Simulation summary

With PBEsol ΔSCF on r2SCAN+rVV10 geometries, we obtain for a surface Ru atom (bonded to 2 H and 9 Ru; level with the adsorbate-free surface's top heavy atom) beside intact adsorbed Zr(NMe2)4 on Ru(0001), with a full layer of H in fcc hollows (coverage 0.99 per nm²) (remark: its lab check passed, but had no case like this; partly dissociated, with a bond stretched by over 18%; a bond of the surface opens) a Ru 3d5/2 core-level binding energy (CLBE, Fermi-level reference, aligned to one measured peak) of 279.70 eV and a ΔEB(Ru 3d5/2) relative to the substrate line of -0.29 eV.